DFT results

Formula	Case	Theory	Remark	Ideal coercive field from the steepest point of the switching energy profile, forward [MV/cm]	Intrinsic E_c from the steepest slope of the path (backward) [MV/cm]
HfO2 (Pca2₁) doped with Si at 6.25% of the cation sublattice	(001) film at -3% biaxial strain, one quasi-random Hf30Si2O64 cell, uniform polarization reversal with oxygen crossing the cation planes, through Pbcm	r2SCAN+rVV10	this method missed its lab check; real films switch at far lower fields	25.6	25.9
GaN (wurtzite), Y content 8.33% of cation sites	(0001) film at -2% biaxial strain, one quasi-random Ga44Y4N48 cell, uniform polarization reversal through the layered hexagonal structure	DFT (r2SCAN)	the same calculation in r2SCAN+rVV10 missed its lab check; real films switch at far lower fields	48.1	48.9